First-principles data

Crystal  Symmetry  Method  Highest zone-center phonon frequency of the computed cell [cm^-1]  Energy relative to the Fmmm ordering [meV/atom]
InGaSeTe  P4_2/mcm, tetragonal  MACE-MPA-0 (machine-learned potential)  242.4  5.901